DFT results

TiN (Fm-3m), in hydrostatic tension by DFT-r2SCAN (remark: run without spin, though a magnetic state lies lower at the highest stress) -> change in volume at 0.8% average linear strain 2.4 %, change in volume at 2% average linear strain 6.1 %, change in volume at 4% average linear strain 12.5 %
GaAs (F-43m, No. 216), tensile loading in the [100] direction, uniaxial stress state by DFT-r2SCAN -> volumetric strain at a tensile strain of 30% 17.2 %, volumetric strain at a tensile strain of 32.5% 18.3 %, volumetric strain at a tensile strain of 35% 18.8 %
InP (F-43m), in tension along [211], other stresses relaxed by DFT-r2SCAN -> volumetric strain at a tensile strain of 15% 7.5 %, volumetric strain at a tensile strain of 17.5% 9.0 %, volumetric strain at a tensile strain of 20% 10.7 %, volumetric strain at a tensile strain of 21.2% 11.6 %, volumetric strain at a tensile strain of 22.5% 13.0 %
C (P6_3/mmc, No. 194), graphite-type structure, uniaxial tension along [2-1-10], all other stress components relaxed by r2SCAN+rVV10 -> volumetric strain at a tensile strain of 25% 20.1 %, volumetric strain at a tensile strain of 27.5% 21.4 %, volumetric strain at a tensile strain of 30% 22.6 %, volumetric strain at a tensile strain of 32.5% 24.0 %, volumetric strain at a tensile strain of 35% 25.9 %, volumetric strain at a tensile strain of 37.5% 27.2 %